{"compound": "monoclinic ZrO2", "space_group": "P21/c", "system": "Cl on O's site next to N on O's site", "method": "r²SCAN", "remark": "Cl_O–N_O(+6) may not be converged; Cl_O–N_O(+5) may not be converged", "transition level above valence band (+6/+5) [eV]": 0.14}